First-principles data

Formula  System  Functional  Remark  Result
loss of one H atom from adsorbed CH3NH2 to the Ru(0001) surface, leaving CH2NH2* and H*  -  harmonic transition-state theory on RPBE//rev-vdW-DF2  -  log10 of the forward rate constant in s⁻¹ at 200 °C 4.0; log10 of the forward rate constant in s⁻¹ at 300 °C 5.4; log10 of the forward rate constant in s⁻¹ at 400 °C 6.4; log10 of the reverse rate constant in s⁻¹ at 300 °C, per site at unit coverages 6.0; log10 of the reactive sticking probability at 300 °C -6.3
cleavage of Ti(CH3)2Cl2* into Ti(CH3)Cl2* and CH3* on γ-TiAl(110) terminated by Al  -  harmonic transition-state theory on RPBE//rev-vdW-DF2  may include the slab's own magnetism  log10 of the forward rate constant in s⁻¹ at 200 °C 7.3; log10 of the forward rate constant in s⁻¹ at 300 °C 8.4; log10 of the forward rate constant in s⁻¹ at 400 °C 9.2; log10 of the reverse rate constant in s⁻¹ at 300 °C, per site at unit coverages 7.8
loss of one F atom from adsorbed Al(CH3)F2 to the Mo(321) surface, leaving Al(CH3)F* and F*  -  harmonic transition-state theory on r2SCAN+rVV10//rev-vdW-DF2  the same calculation in rev-vdW-DF2 missed its lab check on barriers  log10 of the forward rate constant in s⁻¹ at 200 °C 9.7; log10 of the forward rate constant in s⁻¹ at 300 °C 10.3; log10 of the forward rate constant in s⁻¹ at 400 °C 10.7; log10 of the reverse rate constant in s⁻¹ at 300 °C, per site at unit coverages 7.4; log10 of the reactive sticking probability at 300 °C 0.0
CHOH* → CH* + OH* on Cu(111)  -  harmonic transition-state theory on RPBE//rev-vdW-DF2  -  log10 of the forward rate constant in s⁻¹ at 200 °C 0.9; log10 of the forward rate constant in s⁻¹ at 300 °C 2.9; log10 of the forward rate constant in s⁻¹ at 400 °C 4.4; log10 of the reverse rate constant in s⁻¹ at 300 °C, per site at unit coverages 4.1
reaction Ni(Me-amd)* + H* → Ni* + HMe-amd* on Si-terminated NiSi2(111)  HMe-amd: N,N'-dimethylacetamidine, Me-amd: N,N'-dimethylacetamidinate  harmonic transition-state theory on rev-vdW-DF2  this method missed its lab check on barriers  log10 of the forward rate constant in site⁻¹ s⁻¹ at 200 °C and unit coverages -3.5; log10 of the forward rate constant in site⁻¹ s⁻¹ at 300 °C and unit coverages -0.6; log10 of the forward rate constant in site⁻¹ s⁻¹ at 400 °C and unit coverages 1.4; log10 of the reverse rate constant in s⁻¹ at 300 °C, per site at unit coverages 6.4
splitting of chemisorbed CH2NH into adsorbed CH2N and a hydrogen adatom on Al-terminated θ-CuAl2(001)  -  harmonic transition-state theory on RPBE//rev-vdW-DF2  -  log10 of the forward rate constant in s⁻¹ at 200 °C 0.3; log10 of the forward rate constant in s⁻¹ at 300 °C 2.6; log10 of the forward rate constant in s⁻¹ at 400 °C 4.2; log10 of the reverse rate constant in s⁻¹ at 300 °C, per site at unit coverages 5.7; log10 of the reactive sticking probability at 300 °C -0.1
the reaction Si3H8* → SiH3SiH2* + SiH3* on Si-terminated NbSi2(10-12)  -  harmonic transition-state theory on rev-vdW-DF2  this method missed its lab check on barriers; it probably has a faster way to split; no saddle was found on the path  log10 of the forward rate constant in s⁻¹ at 200 °C 13.0; log10 of the forward rate constant in s⁻¹ at 300 °C 13.1; log10 of the forward rate constant in s⁻¹ at 400 °C 13.1; log10 of the reverse rate constant in s⁻¹ at 300 °C, per site at unit coverages 5.1; log10 of the reactive sticking probability at 300 °C 0.0
the reaction CH3CH2CHCH2* → CH3CHCHCH2* + H* on Rh(211)  -  harmonic transition-state theory on rev-vdW-DF2  this method missed its lab check on barriers  log10 of the forward rate constant in s⁻¹ at 200 °C 12.6; log10 of the forward rate constant in s⁻¹ at 300 °C 12.7; log10 of the forward rate constant in s⁻¹ at 400 °C 12.8; log10 of the reverse rate constant in s⁻¹ at 300 °C, per site at unit coverages 6.5; log10 of the reactive sticking probability at 300 °C 0.0
the reaction SiI* → I* + Si* on Si-terminated C54-TiSi2(111)  -  harmonic transition-state theory on r2SCAN+rVV10//rev-vdW-DF2  the same calculation in rev-vdW-DF2 missed its lab check on barriers; the saddle is mainly another motion than the bond's breaking  log10 of the forward rate constant in s⁻¹ at 200 °C 8.5; log10 of the forward rate constant in s⁻¹ at 300 °C 9.1; log10 of the forward rate constant in s⁻¹ at 400 °C 9.6
reaction Al(N(CH3)2)3* + TiCpCl3* → Al(N(CH3)2)3Cl* + TiCpCl2* on Al-terminated Al3Ti(110)  -  harmonic transition-state theory on r2SCAN+rVV10//rev-vdW-DF2  the same calculation in rev-vdW-DF2 missed its lab check on barriers; may include the slab's own magnetism  log10 of the forward rate constant in site⁻¹ s⁻¹ at 200 °C and unit coverages -0.7; log10 of the forward rate constant in site⁻¹ s⁻¹ at 300 °C and unit coverages 1.3; log10 of the forward rate constant in site⁻¹ s⁻¹ at 400 °C and unit coverages 2.8; log10 of the reverse rate constant in s⁻¹ at 300 °C, per site at unit coverages -2.3
CH3O* → CH3* + O* on the Si-terminated TaSi2(10-12) surface  -  harmonic transition-state theory on RPBE//rev-vdW-DF2  a structure isn't fully relaxed; the surface itself rearranges  log10 of the forward rate constant in s⁻¹ at 200 °C 0.0; log10 of the forward rate constant in s⁻¹ at 300 °C 2.4; log10 of the forward rate constant in s⁻¹ at 400 °C 4.1
surface reaction N2H4(ads) + O(ads) → NH2NH(ads) + OH(ads) on W(110)  -  harmonic transition-state theory on RPBE//rev-vdW-DF2  the barrier may be too low, as DFT didn't follow the whole path  log10 of the forward rate constant in site⁻¹ s⁻¹ at 200 °C and unit coverages 7.1; log10 of the forward rate constant in site⁻¹ s⁻¹ at 300 °C and unit coverages 8.0; log10 of the forward rate constant in site⁻¹ s⁻¹ at 400 °C and unit coverages 8.7; log10 of the reverse rate constant in s⁻¹ at 300 °C, per site at unit coverages 8.7
reaction Rh(C2H4)2(Cp)* → Rh(cyclo[CCHCHCHCH])(C2H4)2* + H* on Al/Rh-terminated RhAl(110)  -  harmonic transition-state theory on rev-vdW-DF2  this method missed its lab check on barriers  log10 of the forward rate constant in s⁻¹ at 200 °C 8.7; log10 of the forward rate constant in s⁻¹ at 300 °C 9.4; log10 of the forward rate constant in s⁻¹ at 400 °C 9.8; log10 of the reverse rate constant in s⁻¹ at 300 °C, per site at unit coverages -1.1; log10 of the reactive sticking probability at 300 °C -1.5
AlHCl* → AlH* + Cl* on Al/Ir-terminated IrAl(110)  -  harmonic transition-state theory on r2SCAN+rVV10//rev-vdW-DF2  the same calculation in rev-vdW-DF2 missed its lab check on barriers; a bond is so stretched that an adsorbate may be little more than its pieces  log10 of the forward rate constant in s⁻¹ at 200 °C -1.3; log10 of the forward rate constant in s⁻¹ at 300 °C 1.1; log10 of the forward rate constant in s⁻¹ at 400 °C 2.7
reaction Ir(acac)* → Ir* + acac* on Ir(211)  acac: acetylacetonate  harmonic transition-state theory on optB88-vdW//rev-vdW-DF2  the same calculation in rev-vdW-DF2 missed its lab check on barriers; the saddle is mainly another motion than the bond's breaking  log10 of the forward rate constant in s⁻¹ at 200 °C 7.0; log10 of the forward rate constant in s⁻¹ at 300 °C 8.0; log10 of the forward rate constant in s⁻¹ at 400 °C 8.8; log10 of the reverse rate constant in s⁻¹ at 300 °C, per site at unit coverages 6.6
CH3Cl(ads) → CH3(ads) + Cl(ads) on Si-terminated tetragonal WSi2(112)  -  harmonic transition-state theory on optB88-vdW//rev-vdW-DF2  the same calculation in rev-vdW-DF2 missed its lab check on barriers  log10 of the forward rate constant in s⁻¹ at 200 °C 6.3; log10 of the forward rate constant in s⁻¹ at 300 °C 7.2; log10 of the forward rate constant in s⁻¹ at 400 °C 7.9; log10 of the reverse rate constant in s⁻¹ at 300 °C, per site at unit coverages -13.6; log10 of the reactive sticking probability at 300 °C -4.0
the reaction cyclo[CH(SiH2)CHCHCHCH]* → cyclo[CH(SiH)CHCHCHCH]* + H* on Sc/Si-terminated ScSi(010) (axes c < a < b)  -  harmonic transition-state theory on optB88-vdW//rev-vdW-DF2  the same calculation in rev-vdW-DF2 missed its lab check on barriers; the program warned about an electronic state  log10 of the forward rate constant in s⁻¹ at 200 °C 6.2; log10 of the forward rate constant in s⁻¹ at 300 °C 7.5; log10 of the forward rate constant in s⁻¹ at 400 °C 8.3; log10 of the reverse rate constant in s⁻¹ at 300 °C, per site at unit coverages 7.6
reaction MoH2Cp2* → MoH2(cyclo[CCHCHCHCH])(Cp)* + H* on Si-terminated hexagonal MoSi2(10-11)  -  harmonic transition-state theory on rev-vdW-DF2  this method missed its lab check on barriers  log10 of the forward rate constant in s⁻¹ at 200 °C 4.4; log10 of the forward rate constant in s⁻¹ at 300 °C 5.7; log10 of the forward rate constant in s⁻¹ at 400 °C 6.6; log10 of the reverse rate constant in s⁻¹ at 300 °C, per site at unit coverages -7.7; log10 of the reactive sticking probability at 300 °C -1.0
surface reaction H2O(ads) + F(ads) → HF(ads) + OH(ads) on Co(0001)  -  harmonic transition-state theory on rev-vdW-DF2  this method missed its lab check on barriers  log10 of the forward rate constant in site⁻¹ s⁻¹ at 200 °C and unit coverages 10.7; log10 of the forward rate constant in site⁻¹ s⁻¹ at 300 °C and unit coverages 10.8; log10 of the forward rate constant in site⁻¹ s⁻¹ at 400 °C and unit coverages 10.9; log10 of the reverse rate constant in s⁻¹ at 300 °C, per site at unit coverages 11.6
Ti(HBr)(NH)* → Ti(NH)* + HBr* on N/Ti-terminated TiN(100)  -  harmonic transition-state theory on RPBE//rev-vdW-DF2  freeing the products takes more than this barrier; a reactant or product has no intact minimum  log10 of the forward rate constant in s⁻¹ at 200 °C 8.8; log10 of the forward rate constant in s⁻¹ at 300 °C 9.6; log10 of the forward rate constant in s⁻¹ at 400 °C 10.1
the reaction CH3NH* → CH3* + NH* on Ni/Si-terminated NiSi(111)  -  harmonic transition-state theory on RPBE//rev-vdW-DF2  -  log10 of the forward rate constant in s⁻¹ at 200 °C -9.0; log10 of the forward rate constant in s⁻¹ at 300 °C -5.2; log10 of the forward rate constant in s⁻¹ at 400 °C -2.5; log10 of the reverse rate constant in s⁻¹ at 300 °C, per site at unit coverages -12.0
surface reaction BN(ads) → B(ads) + N(ads) on Al-terminated RuAl(100)  -  harmonic transition-state theory on optB88-vdW//rev-vdW-DF2  the same calculation in rev-vdW-DF2 missed its lab check on barriers  log10 of the forward rate constant in s⁻¹ at 200 °C -11.4; log10 of the forward rate constant in s⁻¹ at 300 °C -7.3; log10 of the forward rate constant in s⁻¹ at 400 °C -4.3; log10 of the reverse rate constant in s⁻¹ at 300 °C, per site at unit coverages 5.4
the reaction Ni(CH2CHCH2)(Cp)* + H* → Ni(Cp)* + CH3CHCH2* on Ni(111)  -  harmonic transition-state theory on rev-vdW-DF2  this method missed its lab check on barriers; the path may rise further; a much lower path may exist; only an estimate, as no saddle converged  log10 of the forward rate constant in site⁻¹ s⁻¹ at 200 °C and unit coverages -0.4; log10 of the forward rate constant in site⁻¹ s⁻¹ at 300 °C and unit coverages 1.8; log10 of the forward rate constant in site⁻¹ s⁻¹ at 400 °C and unit coverages 3.4; log10 of the reverse rate constant in s⁻¹ at 300 °C, per site at unit coverages -8.3
bond scission in MoO(HCl)(NH)* to give MoO(NH)* and HCl* on a β-Mo2N(001) slab terminated by Mo and N atoms  -  harmonic transition-state theory on r2SCAN+rVV10//rev-vdW-DF2  the same calculation in rev-vdW-DF2 missed its lab check on barriers; the barrier may be far too high, as the path may not begin at the reactant's lowest pose; only an estimate, as no saddle converged  log10 of the forward rate constant in s⁻¹ at 200 °C 2.1; log10 of the forward rate constant in s⁻¹ at 300 °C 4.0; log10 of the forward rate constant in s⁻¹ at 400 °C 5.2; log10 of the reverse rate constant in s⁻¹ at 300 °C, per site at unit coverages 2.7